Relaxed structures from a DFT study of these cases:
- H2 adsorbed on a full inhibitor layer of trimethoxy(propyl)silane (bound by Si(nPr)(OMe)3 + H* → SiC5H13O2* + CH4O; 2.0 per nm²) on amorphous WO3 with 4.1 OH per nm² (a model of tungsten's native oxide)
- the reaction C5H13O3Si* + H2 → C5H14O3Si + H* at a full inhibitor layer of trimethoxy(propyl)silane (bound by Si(nPr)(OMe)3 + H* → SiC5H13O2* + CH4O; 2.0 per nm²) on amorphous WO3 with 4.1 OH per nm² (a model of tungsten's native oxide)
- the reaction C5H13O2Si* + H2 → C5H14O2Si + H* at a full inhibitor layer of trimethoxy(propyl)silane (bound by Si(nPr)(OMe)3 + H* → SiC5H13O2* + CH4O; 2.0 per nm²) on amorphous WO3 with 4.1 OH per nm² (a model of tungsten's native oxide)

They can include metastable forms and reference structures, such as a clean host or a free molecule. Learned potentials proposed many of the starting structures, and made any amorphous part.

A slab (C15H42O81Si3W24), relaxed in r2SCAN+rVV10 with the first 41 atoms held:
165
Lattice="13 0 0 -6.5 11.2583 0 0 0 32.5" pbc="T T F"
O 9.265 6.312 6
O 4.03 7.802 6.834
O 5.083 1.396 6.901
O 6.802 7.093 6.996
W 8.525 6.497 7.505
O 9.619 2.319 7.848
W 5.19 7.299 7.954
O -4.59 11.031 8.09
O 8.461 4.839 8.161
O -3.351 7.589 8.39
W 5.209 1.922 8.495
O -0.436 8.037 8.541
O 4.078 3.421 8.591
O 6.772 2.964 8.651
O 0 2.267 8.779
O 4.562 5.848 8.786
O 1.914 5.646 9.039
W 8.707 3.062 9.056
O 5.324 8.605 9.173
O 6.236 0.538 9.312
O -2.498 9.727 9.434
O 3.776 1.086 9.534
O 7.17 6.813 9.628
W -1.751 8.041 9.59
W 3.143 4.679 9.686
W -3.952 10.958 9.659
O -5.116 9.355 10.006
O -2.032 6.262 10.066
O 8.383 1.628 10.191
O 9.856 3.882 10.182
O 2.038 3.284 10.321
W 0.402 2.379 10.408
O 1.269 0.734 10.642
W 6.707 8.163 10.662
O -0.513 4.042 10.75
W 7.045 0.512 11.014
O 11.819 1.503 11.228
O 2.555 7.682 11.188
O 1.342 10.29 11.179
O 3.686 5.254 11.291
O -0.996 8.367 11.286
O 5.669 9.828 11.297
W -1.93 4.949 11.439
O 5.261 7.306 11.619
O 5.381 0.179 11.758
O -3.479 10.341 11.758
O 9.241 5.734 11.991
O 7.735 7.897 12.214
W 5.1 11.233 12.194
O -1.003 6.108 12.434
W 3.58 7.04 12.377
O 3.205 1.598 12.643
O 7.296 1.629 12.551
O 3.439 10.998 12.71
O 0.588 2.673 12.751
O 10.601 3.741 12.78
W 3.881 0.073 12.947
W -0.678 8.191 13.174
W 8.786 6.806 13.349
O -2.708 7.738 13.308
O 1.037 8.79 13.294
O 2.235 6.123 13.505
O 3.624 8.484 13.547
O 6.097 11.231 13.634
O -1.338 9.712 13.729
O 4.564 5.821 13.945
O 7.221 5.914 14
O 5.296 0.98 14.231
O 6.183 3.516 14.308
O 2.599 3.562 14.254
W 6.838 1.845 14.38
W 0.762 3.175 14.419
W 2.432 9.802 14.391
O 7.921 0.014 14.476
O 8.709 2.855 14.547
O 9.701 5.46 14.546
O -3.727 10.769 14.496
O -0.734 4.205 14.62
W 10.244 3.715 14.686
O 11.065 1.876 14.76
H -0.767 6.276 14.842
O -0.521 7.213 14.76
W 3.061 5.274 14.98
O -4.653 8.07 14.977
O 3.987 10.55 15.283
O 0.548 1.731 15.444
W 6.151 5.253 15.359
W 11.845 0.485 15.658
W -4.577 9.704 15.695
O 1.929 8.945 15.797
O 1.355 4.56 15.908
O 4.454 4.531 15.998
O 6.792 10.473 16.023
H 2.437 7.551 16.104
O 6.974 1.737 16.223
O 2.831 6.632 16.191
O 5.808 6.907 16.176
H 0.655 5.067 16.383
O 10.485 3.847 16.541
O 7.25 4.654 16.518
H -1.153 10.812 16.459
H -0.234 9.319 16.66
H 4.341 1.963 16.823
O -3.552 9.728 17.059
O -0.751 5.658 17.213
C -0.62 10.191 17.185
O 11.53 0.893 17.283
H 0.518 7.251 17.455
O 4.479 8.734 17.516
Si 5.678 7.652 17.627
Si 6.977 1.258 17.807
H 0.225 2.711 17.835
Si -1.944 4.681 17.838
O 7.132 8.442 17.786
O 0.471 10.887 17.79
C 4.324 1.845 17.911
C -0.281 6.759 18.006
H -1.327 9.878 17.952
H 9.352 1.601 18.118
H -3.51 6.536 18.104
H 3.846 0.894 18.161
H 3.905 5.192 18.211
H -1.087 7.476 18.171
H 2.678 9.43 18.203
H 3.739 2.664 18.332
O 5.635 1.909 18.465
C 3.711 9.343 18.545
H 6.756 10.346 18.547
H 8.789 5.018 18.567
C 8.466 1.807 18.731
C 9.7 5.619 18.67
H 4.095 10.347 18.744
H 8.426 2.895 18.846
C 0.037 3.127 18.827
O -1.265 3.692 18.929
H 6.271 5.69 18.882
C 7.193 9.394 18.861
H 0.798 3.883 19.047
H 0.103 6.409 18.97
C 5.476 6.436 19.013
C 4.124 5.724 19.139
H -4.762 9.539 19.125
H 3.322 6.46 19.258
H 3.738 8.76 19.472
H 0.11 2.323 19.558
H 6.651 9.029 19.739
H 8.563 0.045 19.975
H 5.712 6.939 19.959
C 8.617 1.131 20.101
C -3.042 5.937 20.15
H 10.777 1.227 20.162
H 4.87 3.969 20.164
H -2.218 6.653 20.238
C 4.112 4.743 20.305
H 8.36 7.386 20.337
H 3.142 4.248 20.405
H 7.77 1.402 20.739
H -2.707 5.032 20.663
C 9.925 1.502 20.788
H 7.916 5.758 20.843
C 8.725 6.493 20.847
H 9.989 2.579 20.954
H 4.323 5.252 21.249
H 10.026 1.001 21.753
H 8.936 6.756 21.886

A slab (C15H44O81Si3W24), relaxed in r2SCAN+rVV10 with the first 41 atoms held:
167
Lattice="13 0 0 -6.5 11.2583 0 0 0 32.5" pbc="T T F"
O 9.265 6.312 6
O 4.03 7.802 6.834
O 5.083 1.396 6.901
O 6.802 7.093 6.996
W 8.525 6.497 7.505
O 9.619 2.319 7.848
W 5.19 7.299 7.954
O -4.59 11.031 8.09
O 8.461 4.839 8.161
O -3.351 7.589 8.39
W 5.209 1.922 8.495
O -0.436 8.037 8.541
O 4.078 3.421 8.591
O 6.772 2.964 8.651
O 0 2.267 8.779
O 4.562 5.848 8.786
O 1.914 5.646 9.039
W 8.707 3.062 9.056
O 5.324 8.605 9.173
O 6.236 0.538 9.312
O -2.498 9.727 9.434
O 3.776 1.086 9.534
O 7.17 6.813 9.628
W -1.751 8.041 9.59
W 3.143 4.679 9.686
W -3.952 10.958 9.659
O -5.116 9.355 10.006
O -2.032 6.262 10.066
O 8.383 1.628 10.191
O 9.856 3.882 10.182
O 2.038 3.284 10.321
W 0.402 2.379 10.408
O 1.269 0.734 10.642
W 6.707 8.163 10.662
O -0.513 4.042 10.75
W 7.045 0.512 11.014
O 11.819 1.503 11.228
O 2.555 7.682 11.188
O 1.342 10.29 11.179
O 3.686 5.254 11.291
O -0.996 8.367 11.286
O 5.672 9.829 11.303
W -1.931 4.949 11.44
O 5.26 7.307 11.619
O 5.383 0.176 11.758
O -3.479 10.342 11.76
O 9.239 5.732 11.991
O 7.734 7.895 12.212
W 5.101 11.234 12.197
O -1.004 6.108 12.433
W 3.58 7.041 12.377
O 7.302 1.627 12.549
O 3.211 1.605 12.63
O 3.441 10.999 12.71
O 0.579 2.654 12.755
O 10.598 3.745 12.787
W 3.881 0.08 12.945
W -0.679 8.196 13.173
W 8.786 6.806 13.349
O -2.709 7.739 13.304
O 1.036 8.798 13.296
O 2.228 6.122 13.496
O 3.622 8.483 13.55
O 6.089 11.235 13.645
O -1.342 9.713 13.734
O 4.556 5.813 13.935
O 7.218 5.919 14.003
O 5.298 0.979 14.227
O 2.586 3.558 14.233
O 6.178 3.515 14.28
W 6.837 1.848 14.375
W 0.756 3.16 14.422
W 2.431 9.804 14.391
O 7.926 0.019 14.478
O 9.7 5.467 14.549
O -3.731 10.789 14.497
O 8.711 2.863 14.562
O -0.727 4.209 14.612
W 10.249 3.721 14.696
O 11.064 1.886 14.791
H -0.736 6.267 14.825
O -0.52 7.213 14.754
W 3.043 5.267 14.97
O -4.657 8.082 14.969
W 6.13 5.247 15.342
O 3.989 10.552 15.285
O 0.547 1.718 15.453
W 11.845 0.483 15.675
W -4.578 9.714 15.689
O 1.931 8.953 15.802
O 1.361 4.538 15.915
O 4.436 4.518 15.98
O 6.786 10.459 16.043
H 2.441 7.556 16.094
O 6.959 1.748 16.217
O 2.824 6.632 16.172
O 5.796 6.891 16.18
H 0.653 5.04 16.391
O 10.507 3.902 16.547
O 7.209 4.612 16.503
H -1.165 10.841 16.51
H -0.193 9.381 16.709
H 4.305 1.936 16.804
O -3.558 9.721 17.055
O -0.687 5.684 17.19
C -0.616 10.234 17.237
O 11.521 0.88 17.301
H 0.585 7.285 17.328
O 4.486 8.716 17.535
Si 5.671 7.618 17.642
H 8.708 5.681 17.674
Si 6.952 1.335 17.82
Si -2.037 4.906 17.776
H -3.213 7.043 17.755
O 7.137 8.373 17.808
C 4.294 1.877 17.897
O 0.441 10.963 17.86
C -0.133 6.765 17.957
H -1.32 9.888 17.994
H 9.321 1.729 18.124
H 3.846 0.926 18.2
H 3.811 5.222 18.172
C -3.414 6.062 18.204
H 2.697 9.427 18.24
H 3.684 2.698 18.275
H -0.914 7.466 18.252
O 5.604 2.011 18.442
C 3.735 9.339 18.569
C 8.433 1.916 18.738
H -0.444 2.386 18.688
H 6.901 10.257 18.659
H 0.468 3.909 18.826
H 4.125 10.343 18.753
H 8.374 3.004 18.861
H 6.182 5.601 18.873
H 0.369 6.383 18.85
C 7.274 9.263 18.924
C 5.424 6.384 19.008
O -1.597 4.066 19.091
C 4.033 5.741 19.105
C -0.379 3.337 19.219
H 3.269 6.518 19.204
H -4.671 9.326 19.181
H 3.771 8.765 19.501
C 9.258 6.223 19.695
H 8.294 6.735 19.781
H 6.718 8.896 19.792
H 8.565 0.14 19.958
H 5.671 6.859 19.967
H -2.534 7.991 20.041
C 8.591 1.225 20.101
H 4.647 3.943 20.143
H 9.122 5.238 20.15
H 10.746 1.342 20.198
H -0.215 3.147 20.28
H 2.933 4.327 20.338
C 3.934 4.761 20.268
H -1.734 6.477 20.48
C -2.693 7 20.477
H 7.732 1.464 20.736
C 9.882 1.616 20.808
H 9.931 2.695 20.968
H 6.931 3.892 21.233
H 4.152 5.253 21.219
H -2.996 7.139 21.516
H 9.973 1.118 21.776
H 7.355 4.1 21.807

A slab (C15H44O81Si3W24), relaxed in r2SCAN+rVV10 with the first 41 atoms held:
167
Lattice="13 0 0 -6.5 11.2583 0 0 0 32.5" pbc="T T F"
O 9.265 6.312 6
O 4.03 7.802 6.834
O 5.083 1.396 6.901
O 6.802 7.093 6.996
W 8.525 6.497 7.505
O 9.619 2.319 7.848
W 5.19 7.299 7.954
O -4.59 11.031 8.09
O 8.461 4.839 8.161
O -3.351 7.589 8.39
W 5.209 1.922 8.495
O -0.436 8.037 8.541
O 4.078 3.421 8.591
O 6.772 2.964 8.651
O 0 2.267 8.779
O 4.562 5.848 8.786
O 1.914 5.646 9.039
W 8.707 3.062 9.056
O 5.324 8.605 9.173
O 6.236 0.538 9.312
O -2.498 9.727 9.434
O 3.776 1.086 9.534
O 7.17 6.813 9.628
W -1.751 8.041 9.59
W 3.143 4.679 9.686
W -3.952 10.958 9.659
O -5.116 9.355 10.006
O -2.032 6.262 10.066
O 8.383 1.628 10.191
O 9.856 3.882 10.182
O 2.038 3.284 10.321
W 0.402 2.379 10.408
O 1.269 0.734 10.642
W 6.707 8.163 10.662
O -0.513 4.042 10.75
W 7.045 0.512 11.014
O 11.819 1.503 11.228
O 2.555 7.682 11.188
O 1.342 10.29 11.179
O 3.686 5.254 11.291
O -0.996 8.367 11.286
O 5.67 9.829 11.298
W -1.931 4.947 11.439
O 5.259 7.307 11.623
O 5.383 0.173 11.753
O -3.486 10.355 11.77
O 9.23 5.728 11.991
O 7.736 7.892 12.205
W 5.102 11.233 12.197
O -1.01 6.106 12.437
W 3.578 7.039 12.379
O 7.288 1.64 12.542
O 3.223 1.636 12.588
O 3.438 11.001 12.698
O 0.593 2.665 12.767
O 10.6 3.741 12.782
W 3.882 0.112 12.934
W -0.693 8.197 13.175
W 8.78 6.8 13.348
O -2.715 7.733 13.313
O 1.024 8.791 13.278
O 2.242 6.11 13.515
O 3.614 8.483 13.545
O 6.091 11.22 13.646
O -1.353 9.717 13.726
O 4.567 5.824 13.966
O 7.208 5.95 14.025
O 5.288 1 14.214
O 2.603 3.545 14.279
O 6.181 3.534 14.306
W 6.832 1.866 14.372
W 0.761 3.159 14.438
W 2.407 9.801 14.377
O 7.904 0.016 14.462
O 8.707 2.848 14.542
O 9.691 5.456 14.545
O -3.71 10.865 14.511
O -0.737 4.189 14.628
W 10.242 3.711 14.689
O 11.059 1.87 14.773
H -0.763 6.281 14.845
O -0.527 7.22 14.762
O -4.681 8.127 14.936
W 3.064 5.263 14.993
O 3.957 10.555 15.273
W 6.153 5.27 15.389
O 0.537 1.711 15.46
W -4.588 9.756 15.65
W 11.823 0.469 15.67
O 1.896 8.935 15.774
O 1.348 4.554 15.913
O 4.456 4.533 16.02
O 6.761 10.429 16.048
H 2.408 7.531 16.08
O 6.952 1.74 16.213
O 2.826 6.629 16.206
O 5.806 6.88 16.266
H 0.642 5.056 16.387
H -1.191 10.805 16.426
O 10.473 3.855 16.542
O 7.286 4.632 16.492
H -0.289 9.303 16.638
H 4.303 1.937 16.793
O -3.643 9.685 17.066
O -0.741 5.642 17.217
C -0.665 10.183 17.157
O 11.493 0.871 17.291
H 0.487 7.273 17.393
O 4.473 8.866 17.43
Si 5.512 7.645 17.692
Si 6.938 1.24 17.791
Si -1.967 4.7 17.837
O 0.435 10.87 17.756
C 4.277 1.84 17.883
H 0.161 2.721 17.872
H -1.376 9.882 17.927
H 2.98 10.192 17.855
C -0.251 6.746 17.994
H 3.765 0.911 18.149
H 9.305 1.601 18.108
H -3.365 6.669 18.082
O 6.978 8.29 18.068
H -1.063 7.434 18.234
H 3.719 2.688 18.285
C 3.477 9.343 18.322
O 5.584 1.866 18.444
H 5.476 4.541 18.397
H 8.747 5.232 18.477
H 2.722 8.576 18.519
C -3.284 5.719 18.628
C 8.419 1.795 18.724
H 3.785 6.33 18.73
H 6.366 10.171 18.729
H 8.374 2.884 18.847
C -0.055 3.093 18.875
H 0.215 6.392 18.918
O -1.335 3.709 18.953
C 4.833 6.516 18.998
C 7.01 9.342 19.036
H -4.963 9.697 19.107
H 0.725 3.803 19.169
C 5.527 5.18 19.28
H 3.916 9.668 19.272
H 6.593 5.339 19.471
H -0.046 2.248 19.562
H 4.793 7.11 19.923
H 8.464 0.023 19.961
H 6.694 8.979 20.019
C 8.578 1.104 20.087
H 10.737 1.054 20.084
C -3.034 5.975 20.123
H -3.857 7.969 20.221
H 3.826 4.303 20.292
H -2.004 6.312 20.286
C 4.897 4.449 20.458
H 5.347 3.465 20.598
H 7.971 6.702 20.564
C 9.926 1.4 20.731
H 9.884 5.027 20.66
C -3.988 7.002 20.711
H 7.767 1.417 20.752
H 10.07 2.473 20.871
H 5.007 5.02 21.384
H 10.023 0.909 21.702
H 7.499 4.06 21.77
H -3.821 7.136 21.781
H 8.137 3.868 22.098

A slab (C15H42O81Si3W24), relaxed in r2SCAN+rVV10 with the first 41 atoms held:
165
Lattice="13 0 0 -6.5 11.2583 0 0 0 32.5" pbc="T T F"
O 9.265 6.312 6
O 4.03 7.802 6.834
O 5.083 1.396 6.901
O 6.802 7.093 6.996
W 8.525 6.497 7.505
O 9.619 2.319 7.848
W 5.19 7.299 7.954
O -4.59 11.031 8.09
O 8.461 4.839 8.161
O -3.351 7.589 8.39
W 5.209 1.922 8.495
O -0.436 8.037 8.541
O 4.078 3.421 8.591
O 6.772 2.964 8.651
O 0 2.267 8.779
O 4.562 5.848 8.786
O 1.914 5.646 9.039
W 8.707 3.062 9.056
O 5.324 8.605 9.173
O 6.236 0.538 9.312
O -2.498 9.727 9.434
O 3.776 1.086 9.534
O 7.17 6.813 9.628
W -1.751 8.041 9.59
W 3.143 4.679 9.686
W -3.952 10.958 9.659
O -5.116 9.355 10.006
O -2.032 6.262 10.066
O 8.383 1.628 10.191
O 9.856 3.882 10.182
O 2.038 3.284 10.321
W 0.402 2.379 10.408
O 1.269 0.734 10.642
W 6.707 8.163 10.662
O -0.513 4.042 10.75
W 7.045 0.512 11.014
O 11.819 1.503 11.228
O 2.555 7.682 11.188
O 1.342 10.29 11.179
O 3.686 5.254 11.291
O -0.996 8.367 11.286
O 5.675 9.827 11.304
W -1.932 4.947 11.438
O 5.258 7.308 11.62
O 5.387 0.166 11.758
O -3.481 10.346 11.766
O 9.229 5.726 11.991
O 7.73 7.891 12.21
W 5.101 11.234 12.196
O -1.009 6.108 12.432
W 3.578 7.039 12.378
O 7.294 1.638 12.545
O 3.225 1.621 12.589
O 3.439 11.003 12.701
O 0.578 2.644 12.755
O 10.602 3.746 12.79
W 3.882 0.098 12.936
W -0.693 8.196 13.178
W 8.781 6.801 13.347
O -2.719 7.741 13.297
O 1.024 8.795 13.293
O 2.229 6.114 13.491
O 3.61 8.483 13.552
O -1.355 9.711 13.744
O 6.08 11.235 13.65
O 4.561 5.815 13.944
O 7.216 5.939 14.031
O 5.293 0.994 14.218
O 2.593 3.551 14.207
O 6.185 3.528 14.3
W 6.835 1.859 14.375
W 0.762 3.147 14.423
W 2.416 9.802 14.39
O 7.918 0.021 14.467
O 9.701 5.473 14.544
O -3.729 10.848 14.499
O 8.713 2.871 14.566
O -0.711 4.211 14.615
W 10.252 3.726 14.697
O 11.063 1.896 14.802
H -0.681 6.234 14.775
O -0.539 7.199 14.754
W 3.048 5.251 14.962
O -4.67 8.118 14.951
O 3.973 10.558 15.284
W 6.132 5.264 15.375
O 0.545 1.704 15.453
W 11.83 0.483 15.682
W -4.595 9.751 15.658
O 1.905 8.952 15.796
O 1.391 4.49 15.924
O 4.438 4.521 15.992
O 6.757 10.442 16.047
H 2.388 7.533 16.07
O 6.958 1.734 16.214
O 2.799 6.623 16.156
O 5.776 6.893 16.222
H 0.679 4.957 16.438
O 10.511 3.929 16.547
O 7.224 4.634 16.525
H -1.17 10.755 16.484
H 4.242 1.896 16.669
H -0.17 9.331 16.776
H -2.993 7.046 17.133
O -3.619 9.72 17.055
O 11.496 0.87 17.308
O -0.545 5.526 17.321
C -0.638 10.19 17.256
O 4.377 8.702 17.531
H 8.751 5.998 17.73
Si 5.564 7.609 17.687
Si 6.861 1.338 17.818
C 4.188 1.848 17.761
Si -2.048 4.951 17.761
C -3.234 6.347 17.945
H 1.11 6.612 17.861
O 6.997 8.386 17.94
O 0.376 10.969 17.891
H -0.431 7.483 18.026
H -1.365 9.853 17.996
H 3.74 0.895 18.056
H 3.554 2.666 18.105
H 3.613 5.256 18.199
C 0.067 6.522 18.16
H 9.205 1.62 18.34
H 2.489 8.894 18.341
O 5.472 2.004 18.356
C 3.511 9.233 18.523
H 3.525 10.323 18.451
C 8.275 1.959 18.812
H 8.298 3.054 18.771
H 6.273 10.149 18.795
H 6.022 5.56 18.869
H 0.165 3.66 19.022
C 5.279 6.354 19.025
C 7.024 9.374 18.976
H -4.989 9.83 18.977
H -0.965 2.288 19.074
C 3.886 5.725 19.147
H -3.604 8.084 19.147
O -1.859 4.157 19.163
H 0.018 6.225 19.211
H 3.142 6.507 19.325
C -3.209 7.078 19.3
C -0.768 3.288 19.46
H 3.815 8.94 19.534
H -2.183 7.208 19.657
H 5.552 6.817 19.984
H 6.848 8.914 19.954
H 4.539 3.881 20.074
H 7.932 6.28 20.056
H 8.064 0.387 20.283
C 8.211 1.472 20.268
H 2.83 4.246 20.345
C 3.826 4.688 20.262
C 8.976 6.361 20.366
H -0.66 3.247 20.544
H 9.353 5.35 20.536
H 10.339 1.335 20.629
H 7.33 1.904 20.753
H 9.647 2.899 21.045
C 9.462 1.823 21.062
H 4.074 5.136 21.228
H 9.005 6.897 21.317
H 9.377 1.504 22.103

A slab (C15H42O81Si3W24), relaxed in r2SCAN+rVV10 with the first 41 atoms held:
165
Lattice="13 0 0 -6.5 11.2583 0 0 0 32.5" pbc="T T F"
O 9.265 6.312 6
O 4.03 7.802 6.834
O 5.083 1.396 6.901
O 6.802 7.093 6.996
W 8.525 6.497 7.505
O 9.619 2.319 7.848
W 5.19 7.299 7.954
O -4.59 11.031 8.09
O 8.461 4.839 8.161
O -3.351 7.589 8.39
W 5.209 1.922 8.495
O -0.436 8.037 8.541
O 4.078 3.421 8.591
O 6.772 2.964 8.651
O 0 2.267 8.779
O 4.562 5.848 8.786
O 1.914 5.646 9.039
W 8.707 3.062 9.056
O 5.324 8.605 9.173
O 6.236 0.538 9.312
O -2.498 9.727 9.434
O 3.776 1.086 9.534
O 7.17 6.813 9.628
W -1.751 8.041 9.59
W 3.143 4.679 9.686
W -3.952 10.958 9.659
O -5.116 9.355 10.006
O -2.032 6.262 10.066
O 8.383 1.628 10.191
O 9.856 3.882 10.182
O 2.038 3.284 10.321
W 0.402 2.379 10.408
O 1.269 0.734 10.642
W 6.707 8.163 10.662
O -0.513 4.042 10.75
W 7.045 0.512 11.014
O 11.819 1.503 11.228
O 2.555 7.682 11.188
O 1.342 10.29 11.179
O 3.686 5.254 11.291
O -0.996 8.367 11.286
O 5.673 9.827 11.304
W -1.931 4.948 11.441
O 5.26 7.306 11.619
O 5.382 0.177 11.758
O -3.479 10.342 11.759
O 9.239 5.732 11.991
O 7.734 7.896 12.212
W 5.101 11.234 12.197
O -1.003 6.107 12.433
W 3.581 7.041 12.377
O 3.208 1.602 12.635
O 7.303 1.625 12.55
O 3.44 11.002 12.708
O 0.579 2.657 12.758
O 10.599 3.745 12.787
W 3.881 0.077 12.946
W -0.679 8.196 13.173
W 8.787 6.806 13.349
O -2.708 7.739 13.302
O 1.037 8.797 13.296
O 2.228 6.124 13.501
O 3.623 8.484 13.549
O 6.087 11.239 13.645
O -1.341 9.713 13.733
O 4.556 5.814 13.936
O 7.218 5.916 13.997
O 5.297 0.978 14.229
O 2.587 3.558 14.24
O 6.176 3.514 14.28
W 6.837 1.847 14.376
W 0.756 3.162 14.425
W 2.431 9.803 14.392
O 7.926 0.017 14.48
O 9.699 5.467 14.549
O -3.733 10.78 14.495
O 8.71 2.863 14.56
O -0.729 4.208 14.615
W 10.248 3.721 14.697
O 11.06 1.885 14.797
H -0.741 6.267 14.824
O -0.521 7.212 14.754
W 3.044 5.269 14.973
O -4.655 8.076 14.971
W 6.131 5.248 15.339
O 3.99 10.549 15.285
O 0.544 1.721 15.455
W 11.846 0.482 15.675
W -4.576 9.707 15.692
O 1.93 8.95 15.802
O 1.358 4.543 15.916
O 4.439 4.519 15.98
O 6.79 10.464 16.038
H 2.443 7.552 16.1
O 6.961 1.748 16.217
O 2.828 6.63 16.182
O 5.801 6.894 16.175
H 0.65 5.045 16.391
O 10.501 3.903 16.549
O 7.211 4.614 16.5
H -1.167 10.85 16.532
H -0.194 9.39 16.719
H 4.302 1.948 16.815
O -3.546 9.722 17.052
O -0.696 5.688 17.189
O 11.523 0.873 17.303
H 0.571 7.293 17.319
C -0.612 10.242 17.253
O 4.495 8.719 17.538
Si 5.685 7.626 17.634
H 8.7 5.675 17.689
Si 6.958 1.341 17.821
Si -2.042 4.905 17.778
H -3.222 7.038 17.766
O 7.15 8.391 17.787
C 4.299 1.883 17.908
O 0.449 10.97 17.871
C -0.146 6.775 17.951
H -1.311 9.894 18.014
H 9.33 1.695 18.127
H 3.854 0.93 18.209
H 3.884 5.181 18.189
C -3.42 6.056 18.216
H -0.929 7.475 18.241
H 2.697 9.399 18.249
H 3.69 2.702 18.295
O 5.611 2.017 18.445
H -0.413 2.419 18.618
C 3.736 9.325 18.576
H 6.907 10.271 18.646
C 8.444 1.927 18.729
H 8.409 3.02 18.807
H 0.356 6.399 18.847
H 4.111 10.333 18.764
H 0.478 3.94 18.874
H 6.24 5.632 18.879
C 7.284 9.278 18.906
C 5.464 6.398 19.009
O -1.593 4.062 19.09
C 4.092 5.719 19.116
C -0.373 3.336 19.207
H 3.306 6.476 19.205
H -4.661 9.344 19.164
H 3.782 8.746 19.504
C 9.255 6.22 19.708
H 8.302 6.749 19.794
H 6.729 8.906 19.773
H 8.498 0.199 20.022
H 5.701 6.887 19.964
C 8.579 1.286 20.119
H -2.513 7.969 20.059
H 10.738 1.304 20.194
H 4.772 3.964 20.185
H 9.103 5.235 20.162
H -0.237 3.083 20.258
C 4.025 4.755 20.293
H 3.043 4.282 20.368
H -1.731 6.443 20.488
C -2.682 6.978 20.491
H 7.737 1.595 20.748
C 9.894 1.638 20.802
H 9.997 2.717 20.927
H 4.217 5.272 21.237
H -2.981 7.116 21.532
H 9.971 1.167 21.785

A slab (C10H30O78Si2W24), relaxed in r2SCAN+rVV10 with the first 41 atoms held:
144
Lattice="13 0 0 -6.5 11.2583 0 0 0 32.5" pbc="T T F"
O 9.265 6.312 6
O 4.03 7.802 6.834
O 5.083 1.396 6.901
O 6.802 7.093 6.996
W 8.525 6.497 7.505
O 9.619 2.319 7.848
W 5.19 7.299 7.954
O -4.59 11.031 8.09
O 8.461 4.839 8.161
O -3.351 7.589 8.39
W 5.209 1.922 8.495
O -0.436 8.037 8.541
O 4.078 3.421 8.591
O 6.772 2.964 8.651
O 0 2.267 8.779
O 4.562 5.848 8.786
O 1.914 5.646 9.039
W 8.707 3.062 9.056
O 5.324 8.605 9.173
O 6.236 0.538 9.312
O -2.498 9.727 9.434
O 3.776 1.086 9.534
O 7.17 6.813 9.628
W -1.751 8.041 9.59
W 3.143 4.679 9.686
W -3.952 10.958 9.659
O -5.116 9.355 10.006
O -2.032 6.262 10.066
O 8.383 1.628 10.191
O 9.856 3.882 10.182
O 2.038 3.284 10.321
W 0.402 2.379 10.408
O 1.269 0.734 10.642
W 6.707 8.163 10.662
O -0.513 4.042 10.75
W 7.045 0.512 11.014
O 11.819 1.503 11.228
O 2.555 7.682 11.188
O 1.342 10.29 11.179
O 3.686 5.254 11.291
O -0.996 8.367 11.286
O 5.687 9.823 11.328
W -1.925 4.952 11.436
O 5.267 7.307 11.622
O -3.48 10.318 11.729
O 5.376 0.168 11.758
O 9.263 5.7 12.023
O 7.755 7.886 12.212
W 5.1 11.24 12.202
O -0.985 6.104 12.425
W 3.579 7.043 12.38
O 7.28 1.616 12.567
O 3.171 1.559 12.675
O 10.687 3.679 12.748
O 3.439 11.013 12.717
O 0.566 2.709 12.784
W 3.862 0.034 12.945
W -0.662 8.175 13.176
O -2.696 7.703 13.311
O 1.042 8.786 13.314
W 8.779 6.808 13.355
O 2.247 6.134 13.51
O 3.628 8.492 13.548
O 12.574 0.033 13.652
O -1.344 9.683 13.737
O 4.578 5.821 13.941
O 7.224 5.866 13.96
O 5.257 0.93 14.235
O 6.141 3.476 14.318
O 2.579 3.59 14.301
W 6.792 1.798 14.396
W 0.729 3.222 14.447
W 2.455 9.811 14.413
O -3.778 10.675 14.442
O 7.923 0.01 14.485
O 8.646 2.828 14.604
W 10.181 3.677 14.613
O 9.678 5.41 14.581
O -0.756 4.248 14.666
H -0.757 6.2 14.709
O -0.512 7.146 14.739
O 11.026 1.899 14.872
W 3.086 5.294 14.994
O -4.629 8.015 14.985
W 6.169 5.222 15.337
O 4.009 10.557 15.3
O 0.516 1.777 15.466
W 11.869 0.495 15.713
W -4.553 9.651 15.731
O 1.945 8.96 15.817
O 1.361 4.629 15.942
O 4.468 4.544 16.011
O 6.847 10.522 16.017
O 5.88 6.904 16.135
H 2.435 7.564 16.138
O 6.902 1.672 16.233
O 2.876 6.665 16.192
H 10.545 3.829 16.295
H 0.762 5.246 16.376
O 7.271 4.631 16.495
H -0.621 10.243 16.563
H 4.4 1.851 16.908
O -3.402 9.783 16.983
O 11.566 0.855 17.348
Si 5.874 7.667 17.576
O 7.343 8.49 17.602
O 4.675 8.748 17.551
C -0.296 10.066 17.594
H 0.095 9.052 17.659
Si 7.068 1.325 17.846
H 9.405 1.894 17.899
C 4.391 1.804 18.001
O 0.742 10.969 17.975
H 4.263 5.168 18.233
H 3.906 0.874 18.31
H 2.916 9.512 18.269
H -1.158 10.165 18.256
H 3.817 2.651 18.377
O 5.706 1.883 18.541
H 8.423 3.216 18.484
H -5.798 10.343 18.549
C 8.557 2.131 18.553
C 3.933 9.328 18.619
H 6.632 5.757 18.834
C 7.504 9.319 18.778
H 4.379 10.283 18.903
C 5.813 6.471 18.991
H -4.45 9.292 19.07
C 4.49 5.708 19.154
H 3.667 6.415 19.296
H 3.903 8.667 19.491
H 6.887 8.944 19.596
H 11.019 2.092 19.838
H 6.049 6.985 19.93
H 8.993 0.625 20.036
C 8.895 1.714 19.989
H 5.303 3.965 20.148
C 4.54 4.728 20.319
C 10.181 2.365 20.483
H 10.094 3.455 20.468
H 3.583 4.219 20.452
H 8.066 1.974 20.654
H 4.776 5.242 21.255
H 10.42 2.061 21.504
